DFT results

Hf2PtNiSi2 [#160] by LDA -> enthalpy of formation -0.95 eV/atom
Zr4GaSiC2 [#187] by WC -> enthalpy of formation -0.84 eV/atom
CaTiS3 [#221] by WC -> enthalpy of formation -1.44 eV/atom
Gd2Zr2O7 [#12] by PBEsol -> enthalpy of formation -3.49 eV/atom
BaCuAsF [#129] by TM (remark: doubtful: it includes the strain energy of another functional's geometry) -> enthalpy of formation -1.82 eV/atom
ZrNb2Mn3 [#139] by MACE-MPA-0 (machine-learned potential) -> enthalpy of formation -0.12 eV/atom
Ta2Mo3C2N3 [#156] by r2SCAN -> enthalpy of formation -0.66 eV/atom
Tl3AsTe3 [#160] by r2SCAN -> enthalpy of formation -0.23 eV/atom